r2SCAN+rVV10 run on Cu (110) surface, no adsorbates, etch step CH3F(g) → CH3 (on 2 Cu) + F (on 2 Cu) (CH3F breaking its C-F bond), 1.08 nm² supercell (remark: its electronic state is in doubt) finished: transition-state Bader charge of the reacting Cu atom = 0.25 e, transition-state Bader charge of the reacting C atom = 0.00 e, transition-state Bader charge of the reacting F atom = -0.69 e
transition-state theory on rev-vdW-DF2//r2SCAN+rVV10 run on Si(110) surface with its remaining dangling bonds terminated by H, reaction F* + H* → HF(g) (recombinative desorption) at two top atoms that face each other across a trough (Si-F and Ge-H), 1.25 nm² supercell (remark: r2SCAN+rVV10 missed its lab check on barriers; the products lie above the transition state; the saddle may be that of another motion) finished: decadic logarithm of the kinetic constant for passing over the barrier, k in s⁻¹, at 400 °C = -5.5, decadic logarithm of the kinetic constant for passing over the barrier, k in s⁻¹, at 600 °C = -1.1, decadic logarithm of the kinetic constant for passing over the barrier, k in s⁻¹, at 800 °C = 1.7, decadic logarithm of the kinetic constant for passing over the barrier, k in s⁻¹, at 1000 °C = 3.6